Calculated properties

hybrid DFT (HSE06) run on rhombohedral GeHfO3 (11-20) [R3m], 8.6 Å film finished: calculated band gap = 4.09 eV
EV93 run on Fe3Ga2 [R-3m] finished: calculated band gap = 0.00 eV
hybrid DFT (HSE06) run on tetragonal Nb2Co2In (101) [P4/mbm], 4.2 Å film finished: calculated band gap = 0.00 eV
PBEsol+DMFT run on tetragonal Ti5Mn4Co (110) [P4/mmm], 4.2 Å film finished: calculated band gap = 0.00 eV
DFT-PBEsol run on tetragonal Fe2CuAl3 (110) [P4/mmm], 6.1 Å film finished: calculated band gap = 0.00 eV
hybrid DFT (HSE06) run on rhombohedral trinickel diselenide (10-10), 5.1 Å film finished: calculated band gap = 0.00 eV
hybrid DFT (HSE06) run on rhombohedral Hf2ZrN2 (11-20) [R3m], 9.6 Å film finished: calculated band gap = 0.00 eV
HISS run on rhombohedral Li2CaAg2As2 [R-3m] (remark: doubtful) finished: calculated band gap = 0.25 eV